Crystal	Symmetry	System	Method	Remark	Result
1T-HfS2 monolayer, free-standing, with one top-side S point vacancy and one Sc atom	-	adsorption from the upper side, 47 sheet atoms per supercell	r2SCAN+rVV10	the spin state depends on the k-mesh	HOMO energy relative to the vacuum level on the atom's side -4.50 eV; lowest unoccupied level relative to vacuum on the atom side -4.36 eV
C	#227	As–H complex (As(C)–H(i)), total magnetic moment 1 μB for q = +1 and 0 μB for q = 0, metastable configuration at q = +1	HSE	the pair isn't bound at some charges	(+/0) donor level above the valence band 2.03 eV; (+/0) donor level below the conduction band 3.27 eV
wet H3PO4 + H3O⁺ etching of the Si–O bond in Si(OH)2–O of the cyclic strained-SiO2 model Si(OH)2O(SiH2O), aqueous	-	microsolvated by 3 additional H2O, c(preassociated etchant) = 1 mol/L, associative path	LC-ωPBE-D3(BJ)/SMD//B3LYP-D4	this method missed its lab check; the change with temperature is unreliable	per-bond log10 TST rate (rate in s⁻¹) for 1 M preassociated etchant at T = 80 °C 6.0; per-bond log10 TST rate (rate in s⁻¹) for 1 M preassociated etchant at T = 160 °C 5.3
diamond cubic Si	#227	Rh in an interstitial position, charge +1, spin 1, about Td symmetry, nucleus: Si with 4 Si at 2.35 Å, 5.93 Å from the atom with the most spin, mean of 12 alike	PBEsol on HSE06 geometries	not a gapped ground state in this method	Voronoi atomic spin population ρ 0.007 electrons
NH2 adsorbed on AlN(10-10), with one OH on each top Al and one H on each top N	-	coverage 1.08 per nm², intact	ωB97M-V//r2SCAN+rVV10	not checked against measurements; the surface is metastable, as it has a lower form	adsorption energy, negative when adsorption is favourable -0.39 eV
3C-GaP	-	Pt on the Ga site, charge +1, spin 1, about Cs symmetry, nucleus: Ga with 4 P at 2.35 to 2.38 Å, 3.9 Å from the atom with the most spin	HSE	the ground state is unsure	Voronoi atomic spin population ρ 0.025 electrons; l = 0 projected spin population in the atom's PAW sphere 0.004 electrons; net p-electron spin within the atom's projector augmented-wave sphere 0.016 electrons; integrated d spin density inside the atomic PAW sphere 0.005 electrons
Co(CH3CH(CH3)NC(CH2)NCH(CH3)CH3) adspecies on the (110) surface of Co/Si-terminated CoSi2	-	-	rev-vdW-DF2	-	length of the longest C-N bond within the adsorbed species 1.51 Å
monoclinic Ga2O3	-	C–H complex (C(O)–H(i)), O site in a shell of 3 Ga, mean radius 1.91 Å, charge states +2 and +1 with net moments of 1 μB and 0 μB respectively, the +1 state being metastable	r²SCAN	it has rearranged away from the named sites; one charge is never the lowest (negative U); from an extrapolated curve; such barriers missed their lab check, and real ones can be far lower	classical barrier to electron trapping by the defect in charge state +2, from configuration-coordinate curves 0.00 eV
alpha-quartz GeO2	-	N–Y complex (N(O)–Y(Ge)), charge +1, spin 1/2, about C1 symmetry, nucleus: O with 2 Ge at 1.75 Å, 2.81 Å from the atom with the most spin	PBEsol on HSE06 geometries	a lower, rearranged state exists	isotropic part of the ¹⁷O hyperfine tensor -2.08 MHz; ¹⁷O anisotropic HFCC A_aniso (A∥ = A_iso + 2A_aniso) -3.22 MHz; nuclear quadrupole coupling constant of ¹⁷O -8.74 MHz; Voronoi atomic spin population ρ 0.018 electrons
ordered Hf0.5Zr0.5O2	#7	Sc–Sr complex (Sc(Hf)–Sr(Hf)), polar orthorhombic phase, Hf and Zr in alternate (001) planes, charge 0, spin 1/2, about C1 symmetry, nucleus: Zr with 7 O at 2.01 to 2.29 Å, 4.04 Å from the atom with the most spin	DD-PBE0 on HSE06 geometries	a lower, rearranged state exists; the isotropic part is numerically unsure by about 3 MHz; the isotropic part lacks core polarization	a_iso(⁹¹Zr) -19.0 MHz
Ni(TMEDA)Cl2* + AlH2* → Ni(TMEDA)Cl* + AlH2Cl* on Al-terminated NiAl(100)	-	tmeda: tetramethylethylenediamine	rev-vdW-DF2	the barrier may be too low, as DFT didn't follow the whole path; the barrier may be far too high, as the path may not begin at the reactant's lowest pose	length of the breaking Ni-Cl bond in the transition state 3.60 Å; Cl-Al separation at the saddle point for the nascent bond 3.19 Å; ν_imag of the transition state (magnitude, slab frozen) 28 cm^-1; total net Bader charge of the adsorbed species in the TS geometry -2.82 e; ΔE_ZPE‡ for the forward reaction -0.05 eV
a single Ta adatom on Au(111) under 3% of biaxial tension	-	-	r2SCAN+rVV10	not checked against measurements; a lower site may have been missed; the adatom is metastable, as it's lower once it enters or rearranges the surface	adatom–substrate atom exchange barrier 0.015 eV
(CH3)2NNH2 adsorbed on Ru(0001) precovered with 1.3 cod per nm²	-	1.59 nm² cell, cod: 1,5-cyclooctadiene	r2SCAN+rVV10//rev-vdW-DF2	the same calculation in rev-vdW-DF2 missed its lab check on clean surfaces	surface binding energy of the adsorbate, Eb (negative if bound) -1.63 eV
clean Pt(111)	-	ordered monolayer of the phosphonic acid C10H6F17O3P (R-PO(OH)2 → RPO3* + H2, R = 1H,1H,2H,2H-perfluorodecyl), areal density 2.5 nm⁻², 1-molecule supercell	BEEF-vdW on rev-vdW-DF2 geometries	not checked against measurements	reaction energy per molecule relative to the uncoated surface and gas-phase molecules (negative = favorable) -0.11 eV; work function of the bare surface 5.92 eV
a-InZnO (In:Zn = 1:3)	-	In atom (bonded to 5 O; 2.85 Å from the defect) at interstitial H (charge -1; as a hydroxyl; nearest metals Zn at 2.5 Å, Zn at 2.6 Å, Zn at 2.7 Å, Zn at 2.7 Å and Zn at 2.8 Å)	HSE06 on r2SCAN geometries	such values missed their lab check, which had only other elements; a learned potential made the glass; it may ionize in a larger cell; metals trap two of the electrons, and in HSE06 such forms are almost never as stable as charge +1; includes a lasting rearrangement of the glass	C_Q (e²qQ/h) of ¹¹⁵In 160 MHz
wurtzite ZnO	P63mc	Cu on Zn's site next to Li on Zn's site, charge -1, spin 1/2, about Cs symmetry, nucleus: O with 3 Zn at 1.96 to 1.97 Å and 1 Cu at 2.01 Å, 2.01 Å from the atom with the most spin, mean of 2 alike	HSE	-	smallest-magnitude principal value of the ¹⁷O hyperfine tensor -5.22 MHz; ¹⁷O HFC principal value Aii (second largest in magnitude) -5.80 MHz; ¹⁷O principal hyperfine coupling constant (largest in magnitude) -23.4 MHz; core spin-polarisation contribution to A_iso(¹⁷O) 4.33 MHz